Computed values

interstitial O$_{2}$ molecule in 2:1:1 amorphous In-Ga-Zn oxide (ratio In:Ga:Zn), site: beside a void, species at charge 0: triplet O$_{2}$, metal bonds: none for one O and Zn at 2.49 Å for the other, Fermi level: CBM, reference: O$_{2}$ gas
functional: HSE06 (relaxed in HSE06)
remark: a learned potential made the glass; not checked against measurements, and a related check on crystals missed; without dispersion; one site in one model; includes a lasting rearrangement of the glass
formation energy (charge -2): 0.42 eV

Ru(acac)(CO)$_{2}$* on the Ru(0001) surface, acac: acetylacetonate
functional: optB88-vdW//rev-vdW-DF2
remark: the same calculation in rev-vdW-DF2 missed its lab check
formation energy (against Ru(s), CH4(g), H2O(g) and H2(g)): 6.00 eV

CCCHO adsorbed on Rh(211)
functional: optB88-vdW//rev-vdW-DF2
remark: the same calculation in rev-vdW-DF2 missed its lab check
formation energy (against CH4(g), H2O(g) and H2(g)): 3.70 eV

CHOH adsorbate on Mo(110)
functional: r2SCAN+rVV10//rev-vdW-DF2
remark: the same calculation in rev-vdW-DF2 missed its lab check; some starts fell apart, so it may be short-lived
formation energy (against CH4(g), H2O(g) and H2(g)): 1.02 eV

Al(CH$_{3}$)$_{2}$ adsorbate on the Al/Sc-terminated Al$_{3}$Sc(111) facet
functional: rev-vdW-DF2
remark: this method missed its lab check
formation energy (against Al(s), CH4(g) and H2(g)): 0.29 eV

interstitial O in amorphous Ga-Zn-O with an Ga/Zn atomic ratio of 1/5, peroxide configuration when the defect charge is 0, one O coordinated to Zn at 1.93 and 2.08 Å, the other to Zn at 1.94 and 1.98 Å, Fermi energy at the conduction band edge, relative to ½O$_{2}$
functional: HSE06 (relaxed in HSE06)
remark: a learned potential made the glass; not checked against measurements, and a related check on crystals missed; one site in one model
formation energy (charge 0): 0.85 eV

interstitial N$_{2}$ in a-InGaZnO$_{4}$, site next to a void, relaxing at q = 0 to an N$_{2}$ molecule with one N–In bond of 2.54 Å and no metal bond on the other N, Fermi level at the CBM, referenced to gas-phase N$_{2}$
functional: HISS
remark: a learned potential made the glass; not checked against measurements; without dispersion; one site in one model
formation energy (charge 0): 1.45 eV

V$_{2}$AlC (P6$_{3}$/mmc), neutral aluminum monovacancy
functional: PBEsol on r2SCAN geometries
remark: not checked against measurements
formation energy (against bulk Al): 2.94 eV

Si-terminated hexagonal MoSi$_{2}$(10$\bar{1}$1) with adsorbed SiCl$_{2}$SiCl$_{3}$
functional: r2SCAN+rVV10//rev-vdW-DF2
remark: the same calculation in rev-vdW-DF2 missed its lab check
formation energy (against HCl(g), SiH4(g) and H2(g)): -4.98 eV

Ta(NH2)Cp2 adsorbed on N-terminated ε-TaN(10-11)
functional: RPBE//rev-vdW-DF2
remark: the same calculation in rev-vdW-DF2 missed its lab check
formation energy (against Ta(s), CH4(g), NH3(g) and H2(g)): 10.85 eV

Ti(CH3CH(CH3)O)(CH3C(CH3)O) adsorbed on Si-terminated C49-TiSi2(021) (axes a < c < b)
functional: r2SCAN+rVV10//rev-vdW-DF2
remark: the same calculation in rev-vdW-DF2 missed its lab check; the surface itself rearranges
formation energy (against Ti(s), CH4(g), H2O(g) and H2(g)): 0.51 eV

CH3NH adsorbed on Ni(111)
functional: rev-vdW-DF2
remark: this method missed its lab check
formation energy (against CH4(g), NH3(g) and H2(g)): 0.47 eV